First-principles data

r2SCAN+rVV10 gives a surface Hf atom (bonded to 5 O, and to O of the adsorbate; 2.4 Å below the adsorbate-free surface's top heavy atom) beside reacted HCHO (turned into CH3O2 (with OH from the slab, on Hf)) on non-crystalline HfO2 carrying 6.7 OH per nm² of surface (adsorbed at an areal density of 0.84/nm²) (remark: one small patch, and a learned potential made the glass; other products may be lower) a shortest bond length Hf-O of 1.99 Å, a longest bond length Hf-O of 2.25 Å and a bond length Hf-O (to the adsorbate) of 2.19 Å.